Calculated properties

Hf2BiKSe6 in P4/mmm, no. 123; PBE; energy of formation -0.81 eV/atom
CuPt-ordered InGaP2 in R3m; MS2; computed band gap 1.10 eV; vs observed: band gap 1.8 eV (CuPt-ordered, 298 K, spontaneously ordered sample, approximate value)